DFT results

We ran r²SCAN on Ba2TaN3 (C2/c) and found that its dNN(Ta–N) is 1.91 Å and its dNN(Ba–N) is 2.77 Å. When Pd2NiTe2 (Ibam) is calculated with r²SCAN, the dNN(Ni–Te) is 2.52 Å and the dNN(Pd–Te) is 2.65 Å. We ran r²SCAN on Hf3N4 (hafnium(IV) nitride) (C2/m) and found that its dNN(Hf–N) is 2.10 Å. When Al8C3N4 (R-3m) is calculated with r²SCAN, the dNN(Al–N) is 1.83 Å and the dNN(Al–C) is 1.89 Å. We ran r²SCAN on AgRuP2O8 (C2/m) and found that its dNN(P–O) is 1.49 Å, its dNN(Ru–O) is 1.92 Å and its dNN(Ag–O) is 2.14 Å. When PtFeBiO6 (P-31c) is calculated with r²SCAN+U, the dNN(Fe–O) is 1.99 Å, the dNN(Pt–O) is 1.99 Å and the dNN(Bi–O) is 2.18 Å. We ran r²SCAN+rVV10 on HgCdTe2 (Cm) and found that its dNN(Cd–Te) is 2.82 Å and its dNN(Hg–Te) is 2.83 Å. When Cu2WO5 (C2/m) is calculated with r²SCAN, the dNN(W–O) is 1.75 Å and the dNN(Cu–O) is 1.90 Å.